DFT results

Crystal & Symmetry & System & Theory & Remark & Result & measured \\
\hline
Al4NP3 & Amm2 & - & PET-MAD-S 1.6 (machine-learned potential) & - & volume per atom 17.6 Å^3/atom & - \\
TlAlNP & Pmc2₁ & - & r²SCAN & without LO-TO splitting & highest Γ-point phonon frequency 753 cm-1 & - \\
ordered CdGeAs₀.₅P₁.₅ & C2 & - & HSE & - & lattice parameter a 12.37 Å; b-axis lattice constant 5.797 Å; unit-cell edge length c 5.836 Å; theoretical density 4.820 g/cm^3; mean NN distance 2.406 Å; angle β between the conventional lattice vectors a and c 117.7 ° & - \\
SrPt₃In₂ & P6/mmm & at the lattice parameters of SrPt₃Al₂ & HSE & without LO-TO splitting & highest Γ-point phonon frequency 318 cm-1 & - \\
RhCu₂Sn & C2/m & - & optPBE-vdW & - & electronic density of states near the Fermi level (within about 0.4 eV) 0.480 states/eV per atom & - \\
ordered In₀.₄Al₀.₆As₀.₆P₀.₄ & R3m & - & PET-OMAD-S (machine-learned potential) & - & volume per atom 23.9 Å^3/atom & - \\
ReB2-type RuB₂ & - & +2% uniaxial strain parallel to [0001] & r²SCAN & - & lattice parameter a 2.897 Å; unit-cell edge length c 7.391 Å; theoretical density 7.583 g/cm^3; mean NN distance 1.967 Å; minimum distance from Ru to its nearest neighbors 2.225 Å; distance from ruthenium to the furthest atom in its first coordination sphere 2.228 Å & unstrained RuB2 (Pmmn): density = 7.567 g/cm³ (X-ray) \\
Zr2Zn & I4/mmm & - & RPA@r²SCAN & doubtful: it includes the strain energy of another functional's geometry & formation energy from the elements -0.18 eV atom⁻¹ & - \\
La₂NiSn₃ & Pmm2 & at the lattice parameters of La₂NiGe₃ & r²SCAN & - & mean NN distance 2.603 Å; ⟨d⟩ from the Sn site to its 3 NNs 2.491 Å & - \\
CaMg₃Rh₄N₄ & I4/mmm & - & HSEsol & - & volume per atom 12.9 Å^3/atom & - \\
In₂GaAl₃N₆ & P31m & - & DFT-LDA & - & calculated band gap 1.59 eV & - \\
ordered CdS₀.₄Se₀.₄Te₀.₂ & R3m & - & GGA-PBEsol & - & lowest zone-center optical phonon frequency (negative if imaginary) 39.08 cm-1 & - \\
LiHg₂AlSe₄ & I-4 & - & AM05 & - & electron effective mass m* 0.14 m0 & - \\
ZnCd2Al3Bi3S3 & Cm & - & GGA-PBEsol & - & lowest zone-center optical phonon frequency (negative if imaginary) 38.54 cm-1 & - \\
InAl4SbAs4 & R3m & -1% biaxial strain in the (11-20) plane & r²SCAN & - & volume per atom 24.9 Å^3/atom & - \\
NbZn2Ga & P4/mmm & - & GGA-PBEsol & - & lowest zone-center optical phonon frequency (negative if imaginary) 149.9 cm-1; phonon contribution to the basal-plane electrical resistivity at room temperature 6.655 μΩ·cm; 300 K lattice-scattering resistivity along c 7.424 μΩ·cm; electron-phonon coupling constant λ 0.140; electronic mean free path at room temperature 25.29 nm & - \\